Simulation summary

amorphous InGaZnO4 (cooled at 270 K/ps), In atom (neighbours O at 2.09, 2.12, 2.12, 2.22, 2.22 and 2.34 Å; nearest metal Ga at 3.13 Å; 4.75 Å from the defect) at an O vacancy (charge +1; the missing O was bonded to 1 In, 1 Ga and 1 Zn; nearest metals Zn at 1.7 Å, Ga at 2.1 Å, In at 2.5 Å, Ga at 3.2 Å and Ga at 3.5 Å) / r2SCAN (remark: not checked against measurements; a learned potential made the glass; this method's Ga and In couplings were 30 to 70% too small in two measured radicals; the isotropic part lacks core polarization; this form is never the stable one in HSE06) / isotropic part of the ¹¹⁵In hyperfine tensor: 70.9 MHz / principal hyperfine parameter Aii of ¹¹⁵In (smallest in magnitude): 67.3 MHz / ¹¹⁵In hyperfine coupling tensor principal component (intermediate in magnitude): 67.8 MHz / strongest principal hyperfine coupling to the indium-115 nucleus: 77.7 MHz